{"compound": "α-Ti", "space_group": "#194", "system": "vacancy-mediated molybdenum diffusion on the titanium sublattice, path: the lowest for long-range travel", "method": "r2SCAN", "remark": "a rival form or path lies close; the same calculation in PBEsol missed its lab check", "lowest principal value of the migration dipole tensor, P_saddle − ⟨P_ground⟩ with the ground state averaged over its orientations (positive when it dilates the lattice) [eV]": -3.0, "intermediate principal component of the activation elastic dipole, saddle point minus orientation-averaged ground state (positive if it expands the crystal) [eV]": -2.9, "largest principal value of the saddle-point elastic dipole tensor relative to the orientationally averaged ground-state dipole tensor (positive for lattice expansion) [eV]": 2.1}
{"compound": "amorphous HfO2 with 6.7×10¹⁴ F atoms/cm²", "system": "reaction Hf(HCOO)2* + F* + HCOOH(g) → Hf(HCOO)3* + HF(g) at a top Hf atom (originally bonded to 5 F and 1 O), surface unit cell of 1.19 nm²", "method": "r²SCAN+rVV10", "remark": "not checked against measurements; a state may be metastable; one patch of a glass that a learned potential made; the surface is metastable, as it has a lower form", "energy of reaction for ligand uptake [eV]": 0.06}
{"compound": "amorphous Si3N4 with 4.3 NH2 and 4.3 NH per nm²", "system": "reaction N-[C3H7Cl2Si]* + HfCl4 → N-HfCl3* + [C3H7Cl2Si]Cl at a full inhibitor layer of trichloro(propyl)silane (bound by Si(nPr)Cl3 + H* → SiC3H7Cl2* + HCl; 2.6 per nm²), less one molecule per cell,, 1.16 nm² cell, gas at 10 Pa", "method": "transition-state theory on optB88-vdW//r²SCAN+rVV10", "remark": "not checked against measurements; its edge-sharing tetrahedra may be unusually reactive; one patch of a glass that a learned potential made; the slab has a lower form; with estimated vibrations", "log10 of the desorption rate constant of the gaseous product in s⁻¹ at 250 °C": 12.1}
{"compound": "wurtzite AlN", "space_group": "#186", "system": "aluminum-site bismuth, in the q = +2 charge state", "method": "r2SCAN", "Bi-N bond length (3 nearest N atoms) [Å]": 2.09, "radial force constant kr between Bi and each of its 3 nearest N neighbours [eV/Å²]": 14.8, "4th shortest Bi–N interatomic distance [Å]": 2.11, "bond-stretching force constant k between Bi and its 4th closest N atom [eV/Å²]": 12.9}
{"compound": "gaseous Cd(NMe2)2", "method": "PBE0-D3(BJ)", "Cd-N bond distance, center to ligand [Å]": 1.996, "q(Cd) of the central atom, IAO [e]": 1.27, "net Bader charge on the Cd center [e]": 0.99}
{"compound": "gaseous GaF2(NH2)", "system": "name: amidodifluorogallium", "method": "binary-encounter-Bethe (BEB) theory on Hartree-Fock orbitals with an ωB97M-V threshold", "remark": "not checked against measurements", "total electron-impact ionization cross section at 12 eV [Å²]": 0.0962, "total electron-impact ionization cross section at 15 eV [Å²]": 0.370, "total electron-impact ionization cross section at 20 eV [Å²]": 1.27, "total electron-impact ionization cross section at 30 eV [Å²]": 3.29, "total electron-impact ionization cross section at 50 eV [Å²]": 5.45, "total electron-impact ionization cross section at 70 eV [Å²]": 6.33}
{"compound": "the reaction Co(iPr-dad)2(g) + 4 SiH3Cl(g) → CoSi2(s) + 8/3 CH3CCH(g) + 2 SiCl2(g) + 2 CH3CN(g) + C2H4(g) + 2 HCN(g) + 32/3 H2(g)", "system": "iPr-dad: 1,4-diisopropyl-1,4-diazabutadiene", "method": "RPBE//rev-vdW-DF2", "remark": "this method missed its lab check, putting depositions too far uphill", "ΔE_rxn (electronic) [eV]": 10.74, "reaction free energy at 200 °C with each gas at 1 bar [eV]": -1.77, "reaction free energy at 300 °C with each gas at 1 bar [eV]": -3.97, "reaction free energy at 400 °C with each gas at 1 bar [eV]": -6.19}
{"compound": "WCl5⁺ + OH + 2e⁻ channel in electron ionization of gas-phase WCl5(OH)", "method": "PBE0-D3(BJ)//ωB97X-D3(BJ)", "remark": "not checked against measurements", "thermodynamic threshold energy at 0 K [eV]": 11.38}
{"compound": "wurtzite GaN(0001) thin-film capacitor with its top and bottom Au(111) electrodes shorted together", "system": "film thickness 8 cation planes, face-centered cubic gold strained in-plane to match the film, atomically sharp interfaces, single-domain state", "method": "PBEsol with a finer k-mesh on r²SCAN+rVV10 geometries", "remark": "the same calculation in r2SCAN+rVV10 missed its lab check; includes any change in the interface's bonding", "n-type Schottky barrier for P away from the electrode relative to P toward it [eV]": 0.74}
{"compound": "a-InGaZnO4 obtained at a quenching rate of 270 K ps⁻¹", "system": "O atom (bonded to 2 In and 1 Ga; 3.98 Å from the defect) at interstitial H (charge -1; as H on metal; nearest metals In at 1.7 Å, Zn at 3.0 Å, Ga at 3.2 Å, Zn at 3.4 Å and Zn at 3.5 Å)", "method": "r2SCAN", "remark": "not checked against measurements; a learned potential made the glass; usually not the lowest form at this charge; without the cell's charged background, about 0.2 eV higher per unit of positive charge; with the core hole its sign may differ", "O 1s XPS binding energy shift (initial-state approximation) referenced to the mean of all O sites in the defect-free film [eV]": 0.18, "initial-state ΔBE(O 1s) vs. the same atom without the defect [eV]": 0.06}
{"compound": "5-layer stack of BN in Ab Ca Ab Bc Cb stacking", "system": "stacking listed bottom to top, anions in uppercase", "method": "HSE06 on r²SCAN+rVV10 geometries", "remark": "not checked against measurements", "valence band maximum with respect to the top-side vacuum level, at 0.95 of the Γ→K distance [eV]": -6.432, "VBM weight on layer 1 from the bottom [%]": 16, "VBM weight on layer 2 from the bottom [%]": 76, "VBM weight on layer 3 from the bottom [%]": 8, "VBM weight on layer 4 from the bottom [%]": 0.00, "VBM weight on layer 5 from the bottom [%]": 0.00}
{"compound": "Cu(111) (clean surface)", "system": "surface Cu atom (bonded to 9 Cu, and to I of the adsorbate; level with the adsorbate-free surface's top heavy atom; one of 2 alike) beside intact adsorbed CH3I, adsorption density 1.14 nm⁻²", "method": "PBEsol ΔSCF on r²SCAN+rVV10 geometries", "remark": "its lab check passed, but had no case like this", "EB(Cu 2p3/2) (EF = 0, calibrated to one experimental line) [eV]": 932.69, "ΔBE(Cu 2p3/2) vs. the substrate peak [eV]": -0.12}
{"compound": "4H-SiC (P63mc) with B on 2.08% of the C sites (1.0×10²¹ cm⁻³)", "system": "periodic array of neutral dopants, site beside 4 Si (quasi-cubic), at the undoped r2SCAN lattice, a competing form, moved to the site beside 4 Si (hexagonal), site symmetry 3m", "method": "r2SCAN", "remark": "not checked against measurements", "energy above the most stable configuration (3m site symmetry) [eV]": 0.06, "average first-shell distance around boron [Å]": 1.930, "shortest B nearest-neighbor distance [Å]": 1.926, "maximum nearest-neighbor (NN) distance d_max of B [Å]": 1.931, "B displacement from the substitutional site [Å]": 0.01, "total moment μ_tot per dopant [μ_B]": 0.61}
{"compound": "gaseous 1-ethylcyclopentadiene (EtCpH)", "system": "C atom (bonded to H and 2 C; C-C 1.35 to 1.46 Å; the lower in binding energy of 2 such), molecule in vacuo", "method": "PBEsol ΔSCF on r²SCAN+rVV10 geometries", "C 1s photoelectron peak position on a vacuum-referenced binding-energy scale calibrated with one experimental line [eV]": 289.92, "C 1s chemical shift referenced to the carbon atom bonded to 4 H in the free CH4 molecule [eV]": -0.92}
{"compound": "GeO2 in its anatase form", "system": "sp. gr. I41/amd, zero applied stress", "method": "r²SCAN+rVV10", "remark": "not checked against measurements", "mean distance between germanium and its coordinating neighbours [Å]": 1.885, "min. Ge bond length [Å]": 1.873, "effective number of neighbours coordinating germanium": 6, "maximum Ge displacement from the ideal position [Å]": 0.00, "maximum O displacement from the ideal position [Å]": 0.00}
{"compound": "Si-doped InP (F-43m, 6.25% of In sites substituted, 1.2×10²¹ cm⁻³)", "system": "neutral dopants in a periodic supercell, undoped r2SCAN+rVV10 lattice parameters", "method": "r2SCAN", "remark": "the same calculation in HSE06 missed its lab check", "SOC-induced change in the optical effective mass (undoped host, rigid-band approximation, same electron concentration) [%]": 0.0}